Computed values

| formula | space group | system | method | remark | result |
|---|---|---|---|---|---|
| NiAl | #221 | germanium atoms randomly occupying aluminum lattice sites, concentration 12% on the aluminum sublattice, 6.1 per 100 sites overall, frozen ions, orientationally averaged | LDA + Kubo-Greenwood on PBEsol geometries | - | ρ$_0$ 3.5 micro-ohm cm; specific residual resistivity of the defects ρ$_0$/c 0.57 μΩ cm per % of sites |
| Cu | #225 | chlorine atoms randomly occupying copper lattice sites, concentration of 5.8 per 100 host sites, no thermal vibrations, isotropic average | r2SCAN + Kubo-Greenwood on PBEsol geometries | - | ρ$_0$ 51.9 micro-ohm cm; specific residual resistivity of the defects ρ$_0$/c 9.0 μΩ cm per % of sites |
| ScAl | #221 | scandium atoms randomly occupying aluminum lattice sites, Mott two-current model, 6.1 in every 100 lattice sites, equivalent to 12% of Al sites, spins initialized ferromagnetically, lattice vibrations neglected, direction-averaged | PBEsol + Kubo-Greenwood | spin mixing could raise it; relaxed without spin | ρ$_0$ 136 micro-ohm cm; specific residual resistivity of the defects ρ$_0$/c 22 μΩ cm per % of sites |
| amorphous Ti30Si45O25 | - | melt-quenched, atoms at rest | r2SCAN + Kubo-Greenwood on PBEsol geometries | this method missed its lab check on glasses; glasses richer in Si come out far too low; its elements have begun to separate, so it may depend on the cell's size; a learned potential made the glass | zero-temperature resistivity 268 micro-ohm cm |
| amorphous V$_3$Si (a-V$_3$Si) | - | quenched melt, moments initialised ferromagnetically, frozen lattice, total from two parallel spin currents | PBEsol + Kubo-Greenwood | this method missed its lab check on glasses; spin mixing could raise it; a learned potential made the glass | zero-temperature resistivity 156 micro-ohm cm |
| W | #229 | arsenic atoms randomly occupying tungsten lattice sites, concentration of 3.0 per 100 host sites, no thermal vibrations, isotropic average | r2SCAN + Kubo-Greenwood on PBEsol geometries | spin-orbit coupling, which is left out, would probably raise it | ρ$_0$ 33.1 micro-ohm cm; specific residual resistivity of the defects ρ$_0$/c 11 μΩ cm per % of sites |
| amorphous Ir$_{36}$Ta$_{24}$N$_{40}$ (a-Ir$_{36}$Ta$_{24}$N$_{40}$) | - | melt-quenched, static structure | r2SCAN + Kubo-Greenwood on PBEsol geometries | this method missed its lab check on glasses; the true value may be far higher, owing to localization; some light atoms bonded to each other; its elements have begun to separate, so it may depend on the cell's size; not fully relaxed; a learned potential made the glass | zero-temperature resistivity 383 micro-ohm cm |
| Mo | #229 | zirconium atoms randomly occupying molybdenum lattice sites, concentration of 3.0 per 100 host sites, no thermal vibrations, isotropic average | r2SCAN + Kubo-Greenwood on PBEsol geometries | - | ρ$_0$ 4.1 micro-ohm cm; specific residual resistivity of the defects ρ$_0$/c 1.4 μΩ cm per % of sites |
| amorphous Ta36Ti24N40 | - | melt-quenched, atoms at rest | r2SCAN + Kubo-Greenwood on PBEsol geometries | this method missed its lab check on glasses; one sample is partly crystalline; a learned potential made the glass | zero-temperature resistivity 237 micro-ohm cm |
| NiSi | #62 | rhodium atoms randomly occupying nickel lattice sites, concentration 6% on the nickel sublattice, 3.1 per 100 sites overall, frozen ions, orientationally averaged | r2SCAN + Kubo-Greenwood on PBEsol geometries | over 15% unsure, as the sampled cells differ; the extrapolation to zero broadening is over 20% unsure | ρ$_0$ 10.7 micro-ohm cm; specific residual resistivity of the defects ρ$_0$/c 3.4 μΩ cm per % of sites |
| MoSi$_2$ | #139 | site-exchange disorder, LRO parameter S = 0.90 (S = 1 ordered, S = 0 random), ferromagnetic starting moments, static lattice, direction-averaged, two-current model with spin channels in parallel | PBEsol + Kubo-Greenwood | not checked against measurements; spin mixing could raise it; the true value may be far higher, owing to localization; the host has few or slow carriers, so it may be off severalfold; relaxed without spin | ρ$_0$ 427 micro-ohm cm |
| CuAl$_2$ | #140 | phosphorus atoms randomly occupying aluminum lattice sites, concentration 4% on the aluminum sublattice, 2.9 per 100 sites overall, frozen ions, orientationally averaged | LDA + Kubo-Greenwood on PBEsol geometries | - | ρ$_0$ 10.5 micro-ohm cm; specific residual resistivity of the defects ρ$_0$/c 3.7 μΩ cm per % of sites |
| amorphous Ru$_{48}$Al$_{12}$N$_{40}$ (a-Ru$_{48}$Al$_{12}$N$_{40}$) | - | melt-quenched, static structure | LDA + Kubo-Greenwood on PBEsol geometries | the same calculation in r2SCAN missed its lab check on glasses; some light atoms bonded to each other; not fully relaxed; a learned potential made the glass | zero-temperature resistivity 221 micro-ohm cm |
| amorphous Ni$_{60}$Al$_{15}$O$_{25}$ (a-Ni$_{60}$Al$_{15}$O$_{25}$) | - | quenched melt, moments initialised ferromagnetically, frozen lattice, total from two parallel spin currents | r2SCAN + Kubo-Greenwood on PBEsol geometries | the same calculation in PBEsol missed its lab check on glasses; the cells have too few levels near the Fermi level for a sure extrapolation; spin mixing could raise it; its elements have begun to separate, so it may depend on the cell's size; this functional tends to overestimate metals' moments; a learned potential made the glass | zero-temperature resistivity 201 micro-ohm cm |
| TiAl | #123 | randomly distributed N interstitials, concentration of 5.9 per 100 host sites, no thermal vibrations, isotropic average | r2SCAN + Kubo-Greenwood on PBEsol geometries | not checked against measurements | ρ$_0$ 53.2 micro-ohm cm; specific residual resistivity of the defects ρ$_0$/c 9.0 μΩ cm per % of sites |
| amorphous Ir36Ta54N10 | - | melt-quenched, atoms at rest | r2SCAN + Kubo-Greenwood on PBEsol geometries | this method missed its lab check on glasses; not fully relaxed; a learned potential made the glass | zero-temperature resistivity 193 micro-ohm cm |
| amorphous Ta$_{36}$Si$_{24}$C$_{40}$ (a-Ta$_{36}$Si$_{24}$C$_{40}$) | - | melt-quenched, static structure | r2SCAN + Kubo-Greenwood on PBEsol geometries | this method missed its lab check on glasses; glasses richer in Si come out far too low; some light atoms bonded to each other; a learned potential made the glass | zero-temperature resistivity 236 micro-ohm cm |